crystal  case  theory  remark  minimum Cu-Al distance from the solute [Å]  minimum Cu-Sc distance from the solute [Å]  Bader charge on the Cu solute atom [e]  Voronoi cell volume of the Cu solute [Å³]
Cu substituting for Al at the coincidence interface of Al3Sc(111) with Ru(0001)  most stable site, one solute atom per 0.87 nm², matched at 3:13 surface cells, rotated by 16.1°, Ru strained by 2.7% and 2.7%  r2SCAN  an idealized interface, with no sites tried inside the Ru  2.78  2.85  -0.94  16.6